Computed values

Crystal  Symmetry  System  Functional  Near-Fermi-level density of states (DOS, window half-width ≈ 0.2 eV) [states/eV per atom]  Spin polarisation near the Fermi level [%]  Maximum local spin moment [μB]  E_strain [meV per atom]  Average in-plane normal stress (+ tensile, − compressive) [GPa]
SnCrO2  P6_3/mmc, no. 194  +0.75% (11-20) biaxial strain  r²SCAN+rVV10  0.101  4.72  2.624  1.230  2.101